Simulation summary

monazite-type LaAsO4 in P21/c by G₀W₀@r2SCAN (with r2SCAN's spin-orbit coupling added) => calculated lowest direct energy gap at the G0W0 level including spin–orbit interaction 7.44 eV, calculated minimum direct gap minus fundamental gap from G0W0 with spin-orbit coupling 0.12 eV
GeSe2 (germanium(IV) selenide) in R-3m, #166 by r2SCAN+rVV10 => ρ_calc 5.57 g cm⁻³, signed distance to the hull of all other phases (positive above) 129 meV atom⁻¹, cohesive energy Ec 3.33 eV per atom [experiment: GeSe2 (amorphous): density = 4.16 g/cm³ (293 K); GeSe2 (phase not stated): cohesive energy = 3.14 eV per atom (heats of formation)]
Al2CoMn2B2 in Cmmm, #65 by r2SCAN, harmonic => highest lattice vibrational frequency from the r2SCAN meta-GGA 842 1/cm, min. cell-doubling phonon freq. (r2SCAN, imaginary as negative) 91 1/cm, first phonon band gap edge ratio from r2SCAN (upper/lower, 1 when there is no gap) 1.21, volumetric lattice heat capacity CV/V at 298 K from r2SCAN harmonic phonons 3.15 MJ/(m³·K)
PtMgGd2O6 in P21/c, #14 by r2SCAN => enthalpy of formation -2.72 eV per atom
Zn2SrAs2 in P-3m1, #164 by PBEsol, with HSE06's band energies => acoustic-phonon resistivity share ρac/ρ for electrons (nearest 5%) 10 %, electron transport lifetime τtr 34 fs, μe (best axis, full e–ph matrix elements) 490 cm²/Vs, magnitude of the Seebeck coefficient at an electron concentration of 10¹⁸ cm⁻³ in that model 380 uV/K, electron density-of-states effective mass (HSE06) 0.54 mₑ, ab-plane electron mobility μe for tetragonal, trigonal or hexagonal symmetry 490 cm²/Vs
trirutile WCr2O6 by r2SCAN => ρ_calc 6.85 g cm⁻³, signed distance to the hull of all other phases (positive above) -14 meV atom⁻¹, cohesive energy Ec 5.95 eV per atom [experiment: density = 6680 kg/m³]
HfO2 (hafnium dioxide) in Pbcn, #60 by HSE06 => calculated Eg 6.48 eV [experiment: HfO2 (amorphous): band gap = 5.7 eV (electron energy loss spectroscopy)]
PtSc2Ge in Fm-3m, #225 by r2SCAN => enthalpy of formation -0.99 eV per atom